Calculated properties

cubic Pb3SSe3Tl in Pm-3m was studied in r2SCAN meta-GGA, where its density equals 8.03 g/cm³, its energy above competing phases equals 27 meV/atom, its cohesive energy equals 3.21 eV/atom and its states at Fermi level equals 0.24 per eV per atom.

trigonal O6PoTi2 in P-31m was studied in r²SCAN+rVV10, where its energy of formation equals -2.64 eV/atom.

rhombohedral Ta6TiW in R3m (pair: Ta Ti) was studied in a learned potential, in random cells that it relaxed and DFT didn't, where its ordering energy by a learned potential equals -5 meV per atom.

Within r2SCAN meta-GGA, orthorhombic B2Ga3Mo2 in Cmmm is found to have a shear modulus of 83.8 GPa and a Young's modulus of 220 GPa.

Within isotropic Eliashberg theory in r²SCAN, cubic IrRhY2 in Fm-3m is found to have a superconducting temperature by isotropic Eliashberg theory in r2SCAN of 0.0 K.

Within r2SCAN meta-GGA, SrCu4P3 in P4/mmm is found to have a net moment of 0.00 μB/atom.

LiAg3Te4 in Pnma was studied in r²SCAN+rVV10 with independent particles and HSE06's gap, at long wavelengths, where its long-wave birefringence by independent particles equals 1.147 and its long-wave refractive index by independent particles equals 3.82.

monoclinic O3Sb2 in Cc was studied in r²SCAN+rVV10, where its energy of formation equals -1.43 eV/atom. Experiment gives Sb4O6 (cubic, Fd-3m) a formation enthalpy of -1440.6 kJ/mol, or -1.4931 eV/atom (298 K).